Ca2SeO (P4/mmm) was studied in PBEsol, where its highest Γ-point phonon frequency of the simulation cell equals 327.8 1/cm.
Zr3Si3N8 (Pm) was studied in PET-MAD-S 1.6 (machine-learned potential), where its highest Γ-point phonon frequency of the simulation cell equals 1027 1/cm.
GaAlAsP (P3m1) was studied in MACE-MPA-0+D3(BJ) (machine-learned potential), where its highest Γ-point phonon frequency of the simulation cell equals 406.5 1/cm.
Within MACE-MPA-0 (machine-learned potential), Cs2Mg2Cl3I3 (Pm) is found to have a highest Γ-point phonon frequency of the simulation cell of 325.4 1/cm.
Within PBEsol, Sr2GaVO6 (Fm-3m) is found to have a highest Γ-point phonon frequency of the simulation cell of 805.6 1/cm.
Within PET-MAD-S 1.6 (machine-learned potential), Mg3As2P4 (P-43m) is found to have a highest Γ-point phonon frequency of the simulation cell of 344.3 1/cm.
Y2Sc2AlGaN6 (C2) was studied in PET-OMat-S+D3(BJ) (machine-learned potential), where its highest Γ-point phonon frequency of the simulation cell equals 644.2 1/cm.
Li2TaNbO6 (R3) was studied in PBEsol, where its highest Γ-point phonon frequency of the simulation cell equals 891.7 1/cm and its excess enthalpy over a mechanical mixture of R3c LiTaO3 and R3c LiNbO3 equals 1.800 meV/atom.
Within CHGNet 0.3.0 (machine-learned potential), AlInGa2P4 (I-42m) is found to have a highest Γ-point phonon frequency of the simulation cell of 264.2 1/cm and an excess enthalpy over a mechanical mixture of P-4m2 InGaP2 and P-4m2 AlGaP2 of -5.560 meV/atom.
Within PET-MAD-S 1.6 (machine-learned potential), GaSb is found to have a highest Γ-point phonon frequency of the simulation cell of 221.4 1/cm.
Within SCAN, Pb2SeS (P4/mmm) is found to have a highest Γ-point phonon frequency of the simulation cell of 97.79 1/cm and an excess enthalpy over a mechanical mixture of Fm-3m PbS and Fm-3m PbSe of 13.50 meV/atom.
Within PET-OMat-S (machine-learned potential), Ba4Pd8PN3Sb4 (I4mm) is found to have a highest Γ-point phonon frequency of the simulation cell of 286.0 1/cm.
Within PBEsol, ordered Al0.5Ga0.5P (P-4m2) is found to have a highest Γ-point phonon frequency of the simulation cell of 433.9 1/cm and an excess enthalpy over a mechanical mixture of F-43m AlP and F-43m GaP of 2.583 meV/atom.
SrSn3 (Pm-3m) was studied in WC, where its highest Γ-point phonon frequency of the simulation cell equals 146.8 1/cm.
Within PET-OMat-S (machine-learned potential), AlB3N2AsP (Cm) is found to have a highest Γ-point phonon frequency of the simulation cell of 1203 1/cm.
Within PET-OMAD-S (machine-learned potential), a nanosheet of Bi2Sb2SeTeS4 is found to have a highest Γ-point phonon frequency of the simulation cell of 262.7 1/cm and a ΔE_mix vs. isostructural 2D Bi2Sb2SeTe5 and 2D Bi2Sb2SeS5 of -6.723 meV/atom.
ordered Zn0.5Hg0.5Te (P-4m2) was studied in PBE+D4, where its highest Γ-point phonon frequency of the simulation cell equals 173.2 1/cm and its excess enthalpy over a mechanical mixture of F-43m HgTe and F-43m ZnTe equals 12.44 meV/atom.
Within PBE+D3(BJ), Tl3Ag (Fm-3m) is found to have a highest Γ-point phonon frequency of the simulation cell of 74.93 1/cm.
GeHfSn4N8 (Pm) was studied in PET-OMat-S+D3(BJ) (machine-learned potential), where its highest Γ-point phonon frequency of the simulation cell equals 812.4 1/cm.
RbAlF4 (P4/mbm) was studied in PBEsol, where its highest Γ-point phonon frequency of the simulation cell equals 662.8 1/cm.
Within SevenNet-0 (machine-learned potential), PdPtPb8 (C222) is found to have a highest Γ-point phonon frequency of the simulation cell of 112.5 1/cm and an excess enthalpy over a mechanical mixture of Ccce PtPb4 and Ccce PdPb4 of 3.321 meV/atom.
SnGeSi4O12 (C222) was studied in SevenNet-0 (machine-learned potential), where its highest Γ-point phonon frequency of the simulation cell equals 1186 1/cm.
Si3Ge2C7 (Cm) was studied in PET-MAD-S 1.6 (machine-learned potential), where its highest Γ-point phonon frequency of the simulation cell equals 1524 1/cm.
Within PBEsol, Sr2CaPbO (P4/mmm) is found to have a highest Γ-point phonon frequency of the simulation cell of 273.3 1/cm.